According to PBEsol, the (100) surface of PbGeSSe [Pmn2_1] (8.1 Å slab) has an ionization energy of 4.7 eV.
According to PW91, As_{Ge} in cubic Mg2Ge (1 in every 8 substituted) has a theoretical ε(lowest unoccupied) − ε(highest occupied) of 0.000 eV.